Computed values

When Ag incorporated on the Pd sublattice (13-fold site) in hexagonal Pd6Sn2Te [P-62m, #189] (1 in 18) is calculated with MACE-MPA-0 (machine-learned potential), the substitution energy is 0.7 eV.
We ran PET-OMat-S (machine-learned potential) on Pt incorporated on the Al sublattice (site 3 of 3) in hexagonal WAl5 [P6_322, #182] (1 in 30) and found that its substitution energy is -1.3 eV.
When Ta substituting for Hf in CuBiHfS4 [Imma] (1 in 4) is calculated with DFT (r2SCAN), the substitution energy is 2.3 eV.
When La incorporated on the Lu sublattice in cubic LuPo [Fm-3m, #225] (1 in 16) is calculated with r²SCAN+D3(BJ), the substitution energy is -1.3 eV.
We ran GAM on Ti incorporated on the In sublattice in wolframite-type InVO4 [P2/c, #13] (1 in 4) (remark: doubtful: it includes the strain energy of another functional's geometry) and found that its substitution energy is -3.2 eV.
We ran vdW-DF on Y incorporated on the Ca sublattice in rutile-type CaCl2 (1 in 8) and found that its substitution energy is 2.1 eV.
When Ag incorporated on the Mg sublattice (9-fold site) in monoclinic Mg2AuGa2 [C2/m, #12] (1 in 12) is calculated with DFT (r2SCAN), the substitution energy is 0.8 eV.
When Ag incorporated on the In sublattice in wurtzite InAs (1 in 18) is calculated with DFT (r2SCAN) (remark: doubtful), the substitution energy is 2.2 eV.
When Al incorporated on the Zn sublattice in tetragonal Pd9Cu2Zn [P4/mmm, #123] (1 in 4) is calculated with DFT (r2SCAN), the substitution energy is -1.1 eV.
We ran r²SCAN+rVV10 on Al incorporated on the Zn sublattice (next to 4 Se) in tetragonal Zn4SSe3 [P-4m2, #115] (1 in 16) and found that its substitution energy is 1.4 eV.
When As incorporated on the S sublattice (next to 3 Ca and 3 Sb) in rhombohedral Ca3Sb2S4Te2 [R-3m, #166] (1 in 16) is calculated with r²SCAN+D3(BJ), the substitution energy is 2.0 eV.
We ran DFT (r2SCAN) on Cu incorporated on the Cd sublattice (site 2 of 2) in monoclinic Cd2Zn3Te5 [Cm, #8] (1 in 6) and found that its substitution energy is 1.4 eV.
We ran hybrid DFT (HSE06) on Au substituting for Zn in ZnPo [F-43m] (1 in 16) and found that its substitution energy is 1.5 eV.
When Cd incorporated on the Pt sublattice in hexagonal Pt2B [P6_3/mmc, #194] (1 in 16) is calculated with optPBE-vdW (remark: doubtful: it includes the strain energy of another functional's geometry), the substitution energy is 0.0 eV.
When Co incorporated on the Ge sublattice in α-GeSe [Pnma, #62] (1 in 16) is calculated with hybrid DFT (HSE06) (remark: doubtful: it includes the strain energy of another functional's geometry), the substitution energy is -0.3 eV.
When Si substituting for In (next to 1 In and 3 Se) in In2GaSe3 [C2/m] (1 in 12) is calculated with TM (remark: doubtful: it includes the strain energy of another functional's geometry), the substitution energy is 1.4 eV.
When Al substituting for Sb (3-fold site) in Sb2AsS2 [C2/m] (1 in 12) is calculated with r²SCAN+D3(BJ), the substitution energy is -0.2 eV.
When Te incorporated on the B sublattice in AlB2-type HfB2 [P6/mmm, #191] (1 in 16) is calculated with hybrid DFT (HSE06), the substitution energy is 10.3 eV.
We ran hybrid DFT (HSE06) on Sb incorporated on the Pt sublattice in moncheite (PtTe2) (1 in 9) (remark: doubtful) and found that its substitution energy is 1.9 eV.
We ran SevenNet-l3i5 (machine-learned potential) on Ru substituting for Sn in rock-salt SnTe [Fm-3m] (1 in 16) and found that its substitution energy is 1.5 eV.
When S incorporated on the Br sublattice (next to 1 Ca and 2 Pb) in a sheet of Ca2PbBr6 (1 in 18) is calculated with hybrid DFT (HSE06), the substitution energy is 2.6 eV.
When W incorporated on the Mo sublattice in tetragonal Zr2MoRh [P4/mmm, #123] (1 in 8) is calculated with r²SCAN+SOC (remark: doubtful: it includes the strain energy of another functional's geometry), the substitution energy is 0.4 eV.
We ran r²SCAN+D3(BJ)-ATM on F incorporated on the O sublattice (next to 2 Nb) in tetragonal KNbO3 (1 in 24) (remark: doubtful) and found that its substitution energy is -0.9 eV.
When O substituting for N in Sc3AlN2 [P63/mmc] (1 in 16) is calculated with DFT (r2SCAN), the substitution energy is -2.4 eV.